Calculated properties

r2SCAN-D4//ωB97X-D3(BJ) run on dissociative electron attachment to gas-phase RuOF4 yielding F⁻ and RuOF3 (remark: not checked against measurements) finished: thermochemical threshold energy at 0 K = 0.02 eV
CCSD(T)//ωB97X-D3(BJ) run on the gas-phase dissociative ionization e⁻ + AcOH → CH2C(O)OH + H⁺ + 2 e⁻, parent molecule: acetic acid finished: thermochemical threshold energy at 0 K = 17.80 eV
CCSD(T)//ωB97X-D3(BJ) run on gas-phase DEA channel AuCl(C2H4) + e⁻ → AuCl⁻ + C2H4 (remark: not checked against measurements) finished: thermochemical threshold energy at 0 K = -0.08 eV
r2SCAN-D4//ωB97X-D3(BJ) run on reaction HNO(g) + e⁻ → NO⁺(g) + H(g) + 2e⁻ (remark: not checked against measurements) finished: thermochemical threshold energy at 0 K = 11.47 eV
B2GP-PLYP-D3(BJ)//ωB97X-D3(BJ) run on reaction CHF2CF2CHF2(g) + e⁻ → CHF2CF2CF2⁺(g) + H(g) + 2e⁻, parent molecule: 1,1,2,2,3,3-hexafluoropropane (remark: this method's mean absolute error is over its lab check's limit) finished: thermochemical threshold energy at 0 K = 13.18 eV
ωB97M-V//ωB97X-D3(BJ) run on the gas-phase dissociative electron attachment e⁻ + MnH(CO)5 → Mn(CO)5⁻ + H (remark: not checked against measurements; far from the other functionals; the double hybrid and the other functionals disagree) finished: thermochemical threshold energy at 0 K = 0.65 eV
r2SCAN-D4//ωB97X-D3(BJ) run on the gas-phase dissociative electron attachment e⁻ + Sr(O2CH) → Sr + O2CH⁻ (remark: not checked against measurements) finished: thermochemical threshold energy at 0 K = 1.59 eV
ωB97M-V//ωB97X-D3(BJ) run on gas-phase ion-pair formation e⁻ + pyrrole → C4H4N⁺ (SMILES C1=C[N]C=C1) + H⁻ + e⁻ (remark: not checked against measurements; a ground state's spin is unsure) finished: thermochemical threshold energy at 0 K = 12.29 eV
B2GP-PLYP-D3(BJ)//ωB97X-D3(BJ) run on the gas-phase ion-pair formation e⁻ + MoOCl2 → MoOCl⁺ + Cl⁻ + e⁻ (remark: not checked against measurements) finished: thermochemical threshold energy at 0 K = 9.14 eV
B2GP-PLYP-D3(BJ)//ωB97X-D3(BJ) run on electron-induced dipolar dissociation of gaseous NbOCl3 into Cl⁻ and NbOCl2⁺ (remark: not checked against measurements) finished: thermochemical threshold energy at 0 K = 9.58 eV
ωB97M-V//ωB97X-D3(BJ) run on gas-phase dissociative electron attachment e⁻ + Sn(vinyl)4 → Sn(vinyl)3 + C2H3⁻ (remark: not checked against measurements) finished: thermochemical threshold energy at 0 K = 2.57 eV
B2GP-PLYP-D3(BJ)//ωB97X-D3(BJ) run on gas-phase dissociative electron attachment e⁻ + ZnEt(SiMe3) → ZnEt⁻ + SiMe3 (remark: not checked against measurements) finished: thermochemical threshold energy at 0 K = 2.07 eV
B2GP-PLYP-D3(BJ)//ωB97X-D3(BJ) run on the gas-phase ion-pair formation e⁻ + Bi(NH2)2 → Bi(NH2)⁺ + NH2⁻ + e⁻ (remark: not checked against measurements) finished: thermochemical threshold energy at 0 K = 8.57 eV
B2GP-PLYP-D3(BJ)//ωB97X-D3(BJ) run on gas-phase ion-pair formation e⁻ + GeH2(NMe2)2 → GeH2(NMe2)⁺ + NMe2⁻ + e⁻ (remark: not checked against measurements) finished: thermochemical threshold energy at 0 K = 8.93 eV
B2GP-PLYP-D3(BJ)//ωB97X-D3(BJ) run on gas-phase dissociative ionization e⁻ + BF3(NCMe) → BF2(NCMe)⁺ + F + 2 e⁻, NCMe: acetonitrile (remark: not checked against measurements) finished: thermochemical threshold energy at 0 K = 12.26 eV
CCSD(T)//ωB97X-D3(BJ) run on gas-phase dissociative ionization e⁻ + InMe(OSiH3) → In(OSiH3) + CH3⁺ + 2 e⁻ (remark: not checked against measurements) finished: thermochemical threshold energy at 0 K = 10.29 eV
PBE0-D3(BJ)//ωB97X-D3(BJ) run on reaction OCH2CF3(g) + e⁻ → CF3CHO⁺(g) + H(g) + 2e⁻, parent molecule: 2,2,2-trifluoroethoxyl radical (remark: not checked against measurements) finished: thermochemical threshold energy at 0 K = 12.04 eV
r2SCAN-D4//ωB97X-D3(BJ) run on gas-phase dissociative electron attachment e⁻ + HfCp2F2 → HfCp2F⁻ + F (remark: not checked against measurements) finished: thermochemical threshold energy at 0 K = 6.08 eV
B2GP-PLYP-D3(BJ)//ωB97X-D3(BJ) run on electron-induced dipolar dissociation of gaseous CHFCl2 into Cl⁻ and CHFCl⁺ (remark: not checked against measurements) finished: thermochemical threshold energy at 0 K = 8.22 eV
r2SCAN-D4//ωB97X-D3(BJ) run on gas-phase electron-impact dissociative ionization CHBrI + e⁻ → I⁺ + CHBr + 2e⁻ (remark: not checked against measurements; a ground state's spin is unsure) finished: thermochemical threshold energy at 0 K = 12.91 eV
ωB97M-V//ωB97X-D3(BJ) run on gas-phase ion-pair formation e⁻ + InH(NMe3) → In(NMe3)⁺ + H⁻ + e⁻ (remark: not checked against measurements) finished: thermochemical threshold energy at 0 K = 6.63 eV
ωB97M-V//ωB97X-D3(BJ) run on the gas-phase dissociative electron attachment e⁻ + As(CF3)3 → As(CF3)2⁻ + CF3 (remark: not checked against measurements) finished: thermochemical threshold energy at 0 K = 0.07 eV
PBE0-D3(BJ)//ωB97X-D3(BJ) run on electron-induced dipolar dissociation of gaseous GeClI into Cl⁻ and GeI⁺ (remark: not checked against measurements) finished: thermochemical threshold energy at 0 K = 7.67 eV
PBE0-D3(BJ)//ωB97X-D3(BJ) run on gas-phase dissociative ionization e⁻ + Si(NHtBu) → Si⁺ + NHtBu + 2 e⁻ (remark: not checked against measurements) finished: thermochemical threshold energy at 0 K = 12.33 eV
B2GP-PLYP-D3(BJ)//ωB97X-D3(BJ) run on I⁻ formation via the gas-phase ion-pair process PdI + e → I⁻ + Pd⁺ + e (remark: not checked against measurements) finished: thermochemical threshold energy at 0 K = 7.39 eV
ωB97M-V//ωB97X-D3(BJ) run on dissociative electron attachment to gas-phase AsH(CF3) yielding H⁻ and As(CF3) (remark: not checked against measurements) finished: thermochemical threshold energy at 0 K = 2.18 eV
r2SCAN-D4//ωB97X-D3(BJ) run on the gas-phase dissociative ionization e⁻ + GaH3(NH3) → GaH3⁺ (as loosely held pieces) + NH3 + 2 e⁻ (remark: not checked against measurements) finished: thermochemical threshold energy at 0 K = 11.04 eV
B2GP-PLYP-D3(BJ)//ωB97X-D3(BJ) run on the gas-phase dissociative ionization e⁻ + GeEtCl2 → GeEtCl⁺ + Cl + 2 e⁻ (remark: not checked against measurements) finished: thermochemical threshold energy at 0 K = 11.10 eV
PBE0-D3(BJ)//ωB97X-D3(BJ) run on the gas-phase dissociative ionization e⁻ + YMe2 → YMe + CH3⁺ + 2 e⁻ (remark: not checked against measurements) finished: thermochemical threshold energy at 0 K = 12.53 eV
r2SCAN-D4//ωB97X-D3(BJ) run on AlBr3⁻/AlBr3(py) DEA channel (gas phase, intact pyridine as the neutral fragment), py: pyridine (remark: not checked against measurements) finished: thermochemical threshold energy at 0 K = 0.06 eV
B2GP-PLYP-D3(BJ)//ωB97X-D3(BJ) run on electron-impact ion-pair formation from gas-phase Bi(SH) giving Bi⁺ + SH⁻ (remark: not checked against measurements; an atom's spin-orbit lowering may be too small) finished: thermochemical threshold energy at 0 K = 7.32 eV
B2GP-PLYP-D3(BJ)//ωB97X-D3(BJ) run on reaction SiOF2(g) + e⁻ → SiF2⁻(g) + O(g) (remark: not checked against measurements) finished: thermochemical threshold energy at 0 K = 4.96 eV